{"formula": "α-boron", "sg": "R-3m", "case": "Fe(B) (6-fold site), on 1 of 48 sublattice sites", "xc": "SCAN+rVV10", "remark": "doubtful: it includes the strain energy of another functional's geometry", "substitution energy [eV]": 3.65}
{"formula": "tetragonal YScIn6", "sg": "P4/mmm", "case": "Ge(In) (next to 8 In and 4 Y), on 1 of 24 sublattice sites", "xc": "r2SCAN meta-GGA", "substitution energy [eV]": 0.18}
{"formula": "trigonal ZrSn2S3Se3", "sg": "P3m1", "case": "Cl(S) (site 3 of 3), on 1 of 12 sublattice sites", "xc": "r2SCAN meta-GGA", "remark": "doubtful: it includes the strain energy of another functional's geometry", "substitution energy [eV]": -0.29}
{"formula": "cubic UNi4Zn", "sg": "F-43m", "case": "Co(Ni), on 1 of 16 sublattice sites", "xc": "optPBE-vdW", "substitution energy [eV]": 0.18}